{"formula": "B₂NP", "sg": "P4̄m2, #115", "case": "+2.4% equibiaxial strain in (001)", "xc": "PBEsol", "remark": "doubtful: the gap is so narrow that the bands may be inverted", "directionally averaged hole effective mass (harmonic mean) [m0]": 0.278}
{"formula": "AgCuZn2", "sg": "Pmm2", "xc": "PBEsol", "resistivity ρ at 300 K [μΩ·cm]": 5}
{"formula": "rubidium dibromoiodide", "sg": "R3̄m, #166", "xc": "HSEsol", "Debye temperature ΘD from the average sound velocity [K]": 99.01}
{"formula": "indium gallium bismuth sulfide (InGaBi₂S₂)", "sg": "Cm, #8", "case": "[001]–[010] shear strain: +2.25%", "xc": "SevenNet-0+D3(BJ) (machine-learned potential)", "lowest zone-centre optic mode frequency (negative when imaginary) [1/cm]": 22.47}